## Cd₃ZnO₄ [Pmn2₁, orthorhombic], P-on-O substitution (site 2 of 3), 1 out of 16
DFT-r2SCAN results
net μ_spin per cell: 1 Bohr magnetons
highest spin magnetic moment among all atomic sites: 0.352 Bohr magnetons

## BPSe4 [I-4], neutral P interstitial, 30-atom cell
mBJ results
remark: doubtful
net μ_spin per cell: 1 Bohr magnetons
highest spin magnetic moment among all atomic sites: 0.226 Bohr magnetons

## K₂LiGaF₆ [Fm3̄m, cubic], Zn-on-Ga substitution, 1 out of 4
DFT (LDA) results
net μ_spin per cell: 1 Bohr magnetons
highest spin magnetic moment among all atomic sites: 0.216 Bohr magnetons

## LuO₂ [C2/m, monoclinic], P-on-O substitution (next to 1 O), 1 out of 16
DFT-r2SCAN results
net μ_spin per cell: 1 Bohr magnetons
highest spin magnetic moment among all atomic sites: 0.152 Bohr magnetons